PET-OMat-S (machine-learned potential) gives GaCoFe2 [#123] a ΔE_f of -0.1 eV atom⁻¹.